Simulation summary

Formula  Symmetry  Theory  Result
Zr2CSn MAX phase  -  PBEsol  atomic volume 17.6 Å³ per atom
Ga2AlAs2Sb  Imm2  PBEsol  formation energy from the elements -0.24 eV atom⁻¹